First-principles data

In3GaSe3S (P3m1), +3% biaxial strain in the (0001) plane, other dimensions held
functional: PET-MAD-S 1.6+D3(BJ) (machine-learned potential)
strain energy: 14.82 meV per atom
avg. in-plane stress (+ = tension): 2.705 GPa

zinc-blende gallium nitride (F$\bar{4}$3m, cubic), (001) plane strained biaxially by +1.2%
functional: Stillinger-Weber (force field)
strain energy: 3.326 meV per atom
avg. in-plane stress (+ = tension): 3.833 GPa

Cd1 O6 Zn5 (Pmm2, orthorhombic), ε$_{biax}$ = +2.4% in the (001) plane, all other strains zero
functional: PET-OMAD-S (machine-learned potential)
strain energy: 11.96 meV per atom
avg. in-plane stress (+ = tension): 6.143 GPa

Ge1 Se3 Sn2 (P$\bar{3}$m1, trigonal), (10$\bar{1}$0) plane strained biaxially by -1.5%
functional: PBE
strain energy: 3.629 meV per atom
avg. in-plane stress (+ = tension): -1.496 GPa

NaNbN2 (R-3m), +1% uniaxial strain along [1-100]
functional: r2SCAN
strain energy: 1.395 meV per atom
σ (uniaxial, tension positive): 3.957 GPa

Hf1 O6 Si1 Sn1 (P2, monoclinic), (001) plane strained biaxially by +1%
functional: PBEsol
strain energy: 0.944 meV per atom
avg. in-plane stress (+ = tension): 0.771 GPa

ScGe2SbS5, sheet, +1% biaxial strain in its plane
functional: MACE-MPA-0 (machine-learned potential)
strain energy: 1.244 meV per atom
average in-plane stress (tensile positive): 1.386 N/m

Hf3 S5 Se3 Zr1 (Cm, monoclinic), (100) plane strained biaxially by -1%
functional: PBE+D3(BJ)
strain energy: 2.167 meV per atom
avg. in-plane stress (+ = tension): -1.572 GPa

In2 Se1 Te1 (Cm, monoclinic), uniaxially strained by -1.6% along [100]
functional: PBE+D3(BJ)
strain energy: 1.246 meV per atom
σ (uniaxial, tension positive): -0.752 GPa

TaMo3As4 (P-6m2), +1% uniaxial strain along [0001]
functional: PET-MAD-S 1.6 (machine-learned potential)
strain energy: 1.769 meV per atom
σ (uniaxial, tension positive): 3.490 GPa

WS$_2$ (tungsten disulfide), free-standing 2D crystal, uniaxially strained in-plane by -0.75%, normal to a shortest lattice vector
functional: PBE
strain energy: 0.793 meV per atom
in-plane uniaxial stress (+ tensile, − compressive): -1.048 N/m

MgS (magnesium sulfide) (P6$_3$mc, hexagonal), (0001) plane strained biaxially by -2%
functional: LDA
strain energy: 5.490 meV per atom
avg. in-plane stress (+ = tension): -1.997 GPa

mullite-type Bi$_2$Al$_4$O$_9$, ε$_{biax}$ = +2% in the (001) plane, all other strains zero
functional: PET-MAD-S 1.6 (machine-learned potential)
strain energy: 7.565 meV per atom
avg. in-plane stress (+ = tension): 4.848 GPa

Hf1 O6 Pb2 Ti1 (Pmm2, orthorhombic), (100) plane strained biaxially by +1%
functional: SevenNet-0+D3(BJ) (machine-learned potential)
strain energy: 1.748 meV per atom
avg. in-plane stress (+ = tension): 1.988 GPa

alpha-Bi$_2$SeO$_5$, uniaxially strained by +1% along [001]
functional: SevenNet-l3i5+D3(BJ) (machine-learned potential)
strain energy: 0.450 meV per atom
σ (uniaxial, tension positive): 0.902 GPa

Ge1 Si4 (Cm, monoclinic), (100) plane strained biaxially by +0.5%
functional: PET-OMat-S (machine-learned potential)
strain energy: 0.575 meV per atom
avg. in-plane stress (+ = tension): 0.891 GPa